{"formula": "Mg2RhCu3", "sg": "R-3m", "xc": "optB86b-vdW", "enthalpy of formation [eV/atom]": -0.21}
{"formula": "LiGaSi2O6", "sg": "C2/c", "xc": "HSE06 hybrid DFT", "enthalpy of formation [eV/atom]": -2.59}
{"formula": "hexagonal Hf3Se4", "sg": "P6_3/m, No. 176", "xc": "r2SCAN meta-GGA", "enthalpy of formation [eV/atom]": -1.38}
{"formula": "tetragonal NbHf4N4", "sg": "I4/m, No. 87", "xc": "r2SCAN meta-GGA", "enthalpy of formation [eV/atom]": -1.66}
{"formula": "orthorhombic In2Pd3Ce", "sg": "Pnma, No. 62", "xc": "r2SCAN meta-GGA", "enthalpy of formation [eV/atom]": -0.77}
{"formula": "orthorhombic Al3ZnTi2", "sg": "Cmmm, No. 65", "xc": "r2SCAN meta-GGA", "enthalpy of formation [eV/atom]": -0.43}
{"formula": "hexagonal Pb3SrO4", "sg": "P-62c, No. 190", "xc": "r2SCAN meta-GGA", "enthalpy of formation [eV/atom]": -1.63}
{"formula": "monoclinic Rb4YBiI10O30", "sg": "C2, No. 5", "xc": "r²SCANh", "enthalpy of formation [eV/atom]": -0.85}
{"formula": "stannite CdCu2GeS4", "xc": "r²SCAN+rVV10", "enthalpy of formation [eV/atom]": -0.52}
{"formula": "triclinic W8ZrLu7O32", "sg": "P1, No. 1", "xc": "r²SCAN+U", "enthalpy of formation [eV/atom]": -2.93}
{"formula": "triclinic Sr3Cs2Cl8", "sg": "P-1, No. 2", "case": "spin polarization neglected", "xc": "r²SCAN+rVV10", "enthalpy of formation [eV/atom]": -2.69}
{"formula": "half-Heusler BiAuCa", "xc": "r2SCAN meta-GGA", "enthalpy of formation [eV/atom]": -0.81}
{"formula": "cubic W5Ta3", "sg": "Im-3m, No. 229", "xc": "r2SCAN meta-GGA", "enthalpy of formation [eV/atom]": -0.10}
{"formula": "cubic AuK", "sg": "Pm-3m, No. 221", "xc": "r2SCAN meta-GGA", "enthalpy of formation [eV/atom]": -0.30}
{"formula": "2H-AgCoO2", "sg": "P63/mmc", "xc": "r²SCAN+rVV10", "enthalpy of formation [eV/atom]": -1.04}
{"formula": "orthorhombic TiYSbO6", "sg": "Pna2_1, No. 33", "xc": "r2SCAN meta-GGA", "enthalpy of formation [eV/atom]": -2.88}
{"formula": "orthorhombic HfGeTe4", "sg": "Cmc2_1, No. 36", "xc": "r²SCAN+D4", "enthalpy of formation [eV/atom]": -0.53}
{"formula": "rhombohedral WTi9Sc8B36", "sg": "R-3m, No. 166", "xc": "r2SCAN meta-GGA", "enthalpy of formation [eV/atom]": -1.00}
{"formula": "La4SnTe3", "sg": "Pm-3m", "xc": "r²SCAN+rVV10", "enthalpy of formation [eV/atom]": -1.67}
{"formula": "Co4Pt", "sg": "I4/m", "xc": "r2SCAN meta-GGA", "enthalpy of formation [eV/atom]": -0.04}
{"formula": "ScAlN2", "sg": "P63mc", "xc": "r²SCAN+rVV10", "enthalpy of formation [eV/atom]": -1.75}
{"formula": "cubic Ti2Er2O7", "sg": "Fd-3m, No. 227", "xc": "r2SCAN meta-GGA", "enthalpy of formation [eV/atom]": -3.68}
{"formula": "monoclinic Sb2PSe2", "sg": "C2/m, No. 12", "xc": "r²SCAN+D4", "enthalpy of formation [eV/atom]": -0.16}
{"formula": "beta-ZnNi", "sg": "Pm-3m, No. 221", "case": "spin polarization neglected", "xc": "r2SCAN meta-GGA", "enthalpy of formation [eV/atom]": -0.23}
{"formula": "triclinic NbCuO3F", "sg": "P-1, No. 2", "xc": "r²SCANh", "enthalpy of formation [eV/atom]": -2.35}
{"formula": "Ag7CuMg16Ga8Te32", "sg": "I-42m", "xc": "HSEsol", "enthalpy of formation [eV/atom]": -0.68}
{"formula": "tetragonal Cs2Te4O9", "sg": "I-42d, No. 122", "xc": "LAK", "enthalpy of formation [eV/atom]": -1.39}
{"formula": "cubic Mn2NiSe4", "sg": "Fd-3m, No. 227", "xc": "r2SCAN meta-GGA", "enthalpy of formation [eV/atom]": -0.66}
{"formula": "Zr5Sn3H", "sg": "P63/mcm", "xc": "r2SCAN meta-GGA", "enthalpy of formation [eV/atom]": -0.65}
{"formula": "Fe2TeO6", "sg": "P42/mnm", "xc": "r²SCANh", "enthalpy of formation [eV/atom]": -1.52}
{"formula": "monoclinic Sc8As4S3", "sg": "C2/m, No. 12", "xc": "DFT (PBEsol)", "enthalpy of formation [eV/atom]": -1.56}
{"formula": "monoclinic MgNa2GeO4", "sg": "Pc, No. 7", "xc": "r2SCAN meta-GGA", "enthalpy of formation [eV/atom]": -2.22}